Simulation summary

At the DFT (PBEsol) level, tetragonal CoNiCu (space group I4mm) shows a volume of 10.7 Å³ per atom.
According to DFT (PBEsol), rhombohedral SrAg2Cu (space group R3m) has a wavenumber of the lowest-lying optical phonon at the Brillouin zone centre (negative if imaginary) of 67.68 cm^-1, a ρ_ab (phonon-limited, 300 K) of 8.481 μΩ-cm, a phonon resistivity ρ_ph parallel to c at room temperature of 23.55 μΩ-cm, an electron-phonon interaction constant lambda of 0.291 and an electron mean free path at room temperature of 13.42 nm.